orthorhombic barium iron nickel phosphide BaFeNiP2 (Imm2), europium atom occupying a barium lattice site (Eu_Ba), 1 of 6 replaced by hybrid DFT (HSE06) → density of states within about 0.4 eV of the Fermi energy 0.356 states/eV per atom, spin polarisation in the vicinity of the Fermi level 2.03 %, total spin magnetic moment of the cell 5.902 μB, maximum spin magnetic moment on a single atom 6.948 μB
tetragonal yttrium gold aluminum silicide YAu2Al4Si (P4/nmm), neutral antisite silicon on the gold sublattice (Si_Au) (5-fold site), 32 atoms per supercell by DFT (r2SCAN) → density of states within about 0.4 eV of the Fermi energy 0.269 states/eV per atom
1T-vanadium disulfide, scandium atom occupying a vanadium lattice site (Sc_V), 1 of 9 replaced by rVV10 → density of states within about 0.4 eV of the Fermi energy 0.610 states/eV per atom, spin polarisation in the vicinity of the Fermi level 34.16 %, total spin magnetic moment of the cell 5.873 μB, maximum spin magnetic moment on a single atom 0.757 μB
Zr4GaSnN2 (P-6m2), neutral N vacancy, 32-atom cell by hybrid DFT (HSE06) → density of states within about 0.4 eV of the Fermi energy 0.398 states/eV per atom
Au4Ag7 (P-6m2) by DFT (r2SCAN) → density of states within about 0.4 eV of the Fermi energy 0.265 states/eV per atom
tetragonal intermetallic Ba2Rh3IrSn4 (P-4m2), cadmium atom occupying a tin lattice site (Cd_Sn) (site 2 of 3), 1 of 16 replaced by r2SCAN+rVV10+SOC → density of states within about 0.4 eV of the Fermi energy 0.576 states/eV per atom
tetragonal U2SbN2 (I4/mmm), neutral nitrogen vacancy (V_N), 25 atoms per supercell by DFT (r2SCAN) → density of states within about 0.4 eV of the Fermi energy 0.787 states/eV per atom, spin polarisation in the vicinity of the Fermi level 93.79 %, total spin magnetic moment of the cell 18 μB, maximum spin magnetic moment on a single atom 2.015 μB
tetragonal NpOSe (P4/nmm) by hybrid DFT (HSE06) (remark: doubtful) → density of states within about 0.4 eV of the Fermi energy 0.540 states/eV per atom, spin polarisation in the vicinity of the Fermi level 94.94 %
orthorhombic intermetallic Ta7W5 (Cmmm), molybdenum atom occupying a tungsten lattice site (Mo_W) (next to 7 Ta and 7 W), 1 of 10 replaced by r2SCAN+SOC → density of states within about 0.4 eV of the Fermi energy 0.808 states/eV per atom
rhombohedral zirconium titanium manganese sulfide Zr2TiMnS6 (R3) by DFT (r2SCAN) (remark: doubtful) → density of states within about 0.4 eV of the Fermi energy 0.373 states/eV per atom, spin polarisation in the vicinity of the Fermi level -41.41 %, maximum spin magnetic moment on a single atom 4.080 μB
rhombohedral In5Al2N3As4 (R3m), magnesium atom occupying an indium lattice site (Mg_In) (site 5 of 5), 1 of 15 replaced by optB88-vdW → density of states within about 0.4 eV of the Fermi energy 0.099 states/eV per atom
Ta2IrAl3 (P63/mmc), neutral Ir-on-Al antisite, 36-atom cell by r2SCAN+SOC → density of states within about 0.4 eV of the Fermi energy 0.520 states/eV per atom
orthorhombic zirconium aluminum oxide Zr3AlO (Cmcm), neutral zirconium vacancy (V_Zr) (15-fold site), 30 atoms per supercell by hybrid DFT (HSE06) → density of states within about 0.4 eV of the Fermi energy 0.484 states/eV per atom
cubic vanadium manganese arsenide VMn2As (Fm-3m), germanium atom occupying an arsenic lattice site (Ge_As), 1 of 8 replaced by DFT (r2SCAN) → density of states within about 0.4 eV of the Fermi energy 0.436 states/eV per atom
hexagonal Zr5TaC2N4 (P-6m2), neutral nitrogen vacancy (V_N) (6-fold site), 48 atoms per supercell by DFT-PBEsol → density of states within about 0.4 eV of the Fermi energy 0.268 states/eV per atom
cubic intermetallic Cr2Ir (Fd-3m), antimony atom occupying a chromium lattice site (Sb_Cr), 1 of 16 replaced by vdW-DF-cx → density of states within about 0.4 eV of the Fermi energy 0.906 states/eV per atom
BaSbAs2 (C2/m), Bi substituting for Sb, 1 in 8 by DFT (r2SCAN) → density of states within about 0.4 eV of the Fermi energy 0.098 states/eV per atom
tetragonal intermetallic IrRh4Al5 (P4/mmm), neutral aluminum vacancy (V_Al) (site 3 of 3), 40 atoms per supercell by r2SCAN+SOC → density of states within about 0.4 eV of the Fermi energy 0.186 states/eV per atom
orthorhombic Sc5Si2Te (Fmmm), neutral antisite silicon on the tellurium sublattice (Si_Te), 32 atoms per supercell by MS1 → density of states within about 0.4 eV of the Fermi energy 1.100 states/eV per atom
orthorhombic Ca6As3O2 (Fmmm), antimony atom occupying an arsenic lattice site (Sb_As) (8-fold site), 1 of 9 replaced by DFT (r2SCAN) → density of states within about 0.4 eV of the Fermi energy 0.515 states/eV per atom
orthorhombic Hf3VCN3 (Amm2) by DFT (r2SCAN) → density of states within about 0.4 eV of the Fermi energy 0.258 states/eV per atom, spin polarisation in the vicinity of the Fermi level 13.19 %, maximum spin magnetic moment on a single atom 1.589 μB
tetragonal strontium zinc aluminum germanide Sr2Zn4AlGe3 (P-4m2), neutral antisite aluminum on the zinc sublattice (Al_Zn) (site 1 of 3), 30 atoms per supercell by BEEF-vdW → density of states within about 0.4 eV of the Fermi energy 0.230 states/eV per atom
rhombohedral thallium ytterbium sulfide TlYbS2 (R-3m), neutral hydrogen interstitial (H_i), 28 atoms per supercell by DFT-PBEsol → density of states within about 0.4 eV of the Fermi energy 0.387 states/eV per atom
Mg3Y3Ir2Al (P31m), Co substituting for Ir, 1 in 6 by DFT (r2SCAN) → density of states within about 0.4 eV of the Fermi energy 0.613 states/eV per atom